Calculated properties

crystal, symmetry, method, remark, energy of mixing from Pb4SSe3 and Pb4STe3 in the R-3m structure [meV/atom]
ordered PbS0.25Te0.5Se0.25, No. 12, LDA, doubtful: it includes the strain energy of another functional's geometry, 2.479